DFT results

According to DFT-PBEsol, tetragonal GeZr2O6 (I4/mmm) (fixed NbZr2O6 cell) (remark: doubtful) has an average DOS within approximately ±0.2 eV of the Fermi level of 0.024 states/eV per atom. At the DFT-PBEsol level, trigonal InScMn2O6 (P-3m1) ((0001)-plane biaxial strain: -1.2%) shows an average DOS within approximately ±0.2 eV of the Fermi level of 0.140 states/eV per atom, a spin polarization near EF of -32.50 %, a largest single-site spin moment (m_max) of 3.355 Bohr magnetons, a strain energy Es of 3.306 meV per atom and an avg. in-plane stress (+ = tension) of -3.940 GPa.